{"compound": "NbCu2Al", "space_group": "P63/mmc, No. 194", "method": "SOGGA", "V/N [Å³ per atom]": 13.9}
{"compound": "BaF2", "space_group": "P63/mmc", "system": "at 8 GPa", "method": "DFT-PBEsol", "lowest photon energy hν with α ≥ 10 μm⁻¹ [eV]": 7.222, "reflectivity at 589 nm [%]": 7.610, "n at 589 nm": 1.762, "k at 589 nm": 0.000, "n at 193 nm": 2.034, "k at 193 nm": 0.000, "experiment": "BaF2 (Fm-3m) at ambient pressure: refractive index = 1.49 (at 325 nm)"}